First-principles data

Task: estimate the PBEsol result for Zr3MgP (space group Pm-3m).
Answer: lowest zone-center optical phonon frequency (negative if imaginary) 57.50 cm^-1

Task: estimate the MACE-MPA-0+D3(BJ) (machine-learned potential) result for BiAg2SbO4 (space group C2) (remark: doubtful: it relaxed to a cell whose proportions differ from the given one's by over 8%).
Answer: lowest zone-center optical phonon frequency (negative if imaginary) 19.60 cm^-1

Task: estimate the PET-OMat-S (machine-learned potential) result for PdRu3V8 (space group P4/mmm).
Answer: lowest zone-center optical phonon frequency (negative if imaginary) 55.26 cm^-1

Task: estimate the SevenNet-0 (machine-learned potential) result for AlSrGeH (space group P3m1) (under biaxial strain of +2% in the (10-10) plane, other dimensions fixed).
Answer: lowest zone-center optical phonon frequency (negative if imaginary) 75.68 cm^-1